Calculated properties

Crystal, Space group, Method, Result
C8H20N2O2Sn, Aea2, r2SCAN+rVV10 shifted to the HSE06 gap, a-axis refractive index at 589 nm 1.71; index of refraction along b at a wavelength of 589 nm 1.70; index of refraction along c at a wavelength of 589 nm 1.67
copper(II) hexafluorozirconate, P-1, r2SCAN, electron effective mass mn* (density of states) 20 m₀; conduction-band effective DOS at 300 K 2.3e+21 cm^-3; gap to the next-higher conduction band in the same spin channel 3.31 eV; mh* 27 m₀; mh* (DOS) 13 m₀; effective density of states in the valence band at 300 K 1.2e+21 cm^-3
CaPtAl11 intermetallic, C2/m, r2SCAN, C44 41.4 GPa; C55 37.6 GPa; C66 40.4 GPa; C15 -0.9 GPa; C25 -9.8 GPa; C35 2.1 GPa
C14H19NO3, P21, r2SCAN+rVV10, 2p orbital population per C atom (occupied states) 2.8; occupied C 2p band centre relative to the VBM -4.37 eV; 1s orbital population per H atom (occupied states) 0.7; occupied H 1s band centre relative to the VBM -4.89 eV; 2p orbital population per O atom (occupied states) 4.7; occupied O 2p band centre relative to the VBM -3.13 eV